First-principles data

| compound | case | method | remark | result |
|---|---|---|---|---|
| W(110) (clean surface) | HfI4 adsorbed on a full inhibitor layer of ethanol (bound by EtOH → C2H5O* + ½ H2; 6.7 per nm²), lateral cell area: 1.48 nm² | r2SCAN+rVV10 | - | minimum I(molecule)–H(inhibitor) distance 3.20 angstrom; precursor Hf height above the top non-hydrogen atom of the undisturbed layer 3.2 angstrom; net Bader charge on the adsorbed molecule -0.12 e |
| Ru(0001) (clean surface) | HfI4 adsorbed on a full inhibitor layer of acetylacetone (enol) (bound by Hacac → C5H7O2* + ½ H2; 2.5 per nm²), lateral cell area: 1.57 nm² | r2SCAN+rVV10 | - | minimum I(molecule)–H(inhibitor) distance 3.07 angstrom; precursor Hf height above the top non-hydrogen atom of the undisturbed layer 0.4 angstrom; net Bader charge on the adsorbed molecule 0.03 e |
| amorphous HfO₂ with 6.7×10¹⁴ OH/cm² | HfI4 adsorbed on a full inhibitor layer of trimethoxy(propyl)silane (bound by Si(nPr)(OMe)3 + H* → SiC5H13O2* + CH4O; 2.5 per nm²), lateral cell area: 1.19 nm² | r2SCAN+rVV10 | one patch of a glass that a learned potential made | minimum I(molecule)–H(inhibitor) distance 3.15 angstrom; precursor Hf height above the top non-hydrogen atom of the undisturbed layer 1.8 angstrom; net Bader charge on the adsorbed molecule 0.04 e |
| bare (100) face of TiN | SiH2I2 adsorbed on a full inhibitor layer of butanethiol (bound by BuSH → C4H9S* + ½ H2; 5.6 per nm²), less one molecule per cell,, lateral cell area: 1.78 nm² | r2SCAN+rVV10 | the reference layer relaxed to a lower form | minimum I(molecule)–H(inhibitor) distance 3.03 angstrom; precursor Si height above the top non-hydrogen atom of the undisturbed layer 2.0 angstrom; net Bader charge on the adsorbed molecule 0.04 e |